DFT results

DFT (r2SCAN) predicts that Zr2Cu2GeSiAs2 in P-4m2 has a room-temperature resistivity of 18 μΩ-cm.
hybrid DFT (HSE06) predicts that BiSF in P63mc (remark: doubtful: it includes the strain energy of another functional's geometry) has a formation energy per atom of -1.2 eV/atom.